Computed values

[ReO$_3$(C$_3$H$_3$O$_4$)(H$_2$O)$_2$] in aqueous solution, distorted octahedral, singlet, ligand bound by 1 carboxyl O, protonated at carboxyl O; ligand, in any protonation state: malonate / ωB97M-V/SMD//B3LYP-D4 with no outer waters / q$_{IAO}$(Re) 2.19 e / total IAO charge on the malonate ligand -0.49 e / mean intrinsic atomic orbital (IAO) charge per oxo group -0.63 e / average intrinsic atomic orbital (IAO) charge per coordinated water molecule 0.11 e / highest IAO charge on any H atom 0.437 e